DFT results

crystal; space group; functional; EFG tensor eigenvalue Vzz for Cs [×10²¹ V/m²]; EFG asymmetry (Cs); abs(CQ) for Cs [MHz]; maximum cesium nuclear quadrupole resonance (NQR) frequency [MHz]; EFG tensor eigenvalue Vzz for Ru [×10²¹ V/m²]; EFG asymmetry (Ru)
Cs₂URu₃O₁₂; R-3m; r²SCAN; -0.74; 0.30; 0.062; 0.013; -8.08; 0.49